Simulation summary

Formula, Space group, Functional, Remark, Enthalpy of mixing ΔH_mix from the P3m1 end members FeCoNi and PdCoNi [meV per atom]
Ni3Co3PdFe2, P31m, LAK, doubtful: it includes the strain energy of another functional's geometry, -15.00